First-principles data

r2SCAN+rVV10 gives the reaction P(SiH3)3(g) + Cl* → P(SiH3)2* + SiH3Cl(g) (exchange with a surface group; the two bonds swap partners) at a surface Si atom on Cl-covered Si(110) (1.25 nm² cell) (remark: includes the strain of a crowded layer) a length of the new P-Si bond in the product of 2.33 Å.